DFT results

Q: What does HSE03 give for Mo at the Nb position (MoNb) (site 3 of 6) in Nb14WPt intermetallic in No. 65 (site fraction 1/28)?
A: The DOS within ~0.4 eV of EF is 0.856 states/eV per atom.

Task: estimate the DFT (PBEsol) result for GdTe2 (gadolinium telluride) in No. 129.
Answer: spin polarization near the Fermi level -73.65 % and maximum spin magnetic moment on a single atom 6.925 Bohr magnetons

Q: What does DFT (PBEsol) give for the (010) facet of MgSbSe2I in No. 12 (film 4.0 angstroms in thickness)?
A: The calculated Eg is 2.11 eV.

Task: estimate the r2SCAN+SOC result for Al at the Mg position (AlMg) (12-fold site) in Mg8LaZn4 intermetallic in No. 12 (site fraction 1/16).
Answer: DOS within ~0.4 eV of EF 0.332 states/eV per atom

Task: estimate the DFT (PBEsol) result for Sb2Ga2O4SeS in No. 107 (remark: doubtful: the cell and its end members may not have kept one structure).
Answer: mixing enthalpy with respect to P4mm SbGaO2S and P4mm SbGaO2Se 5.057 meV per atom

Task: estimate the MS2 result for Hf6CoIn2 intermetallic in No. 189.
Answer: DOS within ~0.4 eV of EF 1.015 states/eV per atom

Task: estimate the DFT (r2SCAN) result for the (100) surface of Ru3RhAl4 in I4/mmm (8.4 Å film).
Answer: surface energy 2.45 J m-2

Q: What does r2SCANh give for ordered LiTa0.5Nb0.5O3 in No. 99?
A: The calculated widest DOS gap near the Fermi level EF is 3.341 eV and the calculated E_LUMO − E_HOMO is 3.341 eV.